Simulation summary

- NTaV2 in C2/m, (001)-oriented surface, 11.3 Å thin film: AM05 magnetic moment 0.2 μB/atom
- Cu2FeGaS4 in C2: GGA-PBEsol (remark: doubtful: it relaxed to a cell whose proportions differ from the given one's by over 8%) magnetic moment 0.5 μB/atom
- CoPt2Zr in I4/mmm, (100)-oriented surface, 7.8 Å thin film: r²SCAN magnetic moment 0.4 μB/atom
- Co3Ni2 in R-3m, (0001)-oriented surface, 10.0 Å thin film: N12 magnetic moment 1.2 μB/atom
- IrNi5Rh2 in I4/mmm: GGA-PBEsol magnetic moment 0.4 μB/atom
- Co3Ga4Mn in P4/mmm, (110)-oriented surface, 3.9 Å thin film: r²SCAN magnetic moment 1.0 μB/atom
- Ba6Ni2OS7 in C2: HSE magnetic moment 0.2 μB/atom
- CuMoO4 in Cmcm, (110) surface, 14.4 Å film: HISS magnetic moment 0.3 μB/atom
- GeMnSc in Pnma: HSE (remark: not the ground state) magnetic moment 1.3 μB/atom
- GdOPZn in R-3m, (11-20)-oriented surface, 7.8 Å thin film: HSE magnetic moment 1.8 μB/atom
- Li3Ni2O6Sb in C2/m, (010)-oriented surface, 8.9 Å thin film: mTASK magnetic moment 0.3 μB/atom
- Se8SnV2Zr in C2: vdW-DF-cx magnetic moment 0.2 μB/atom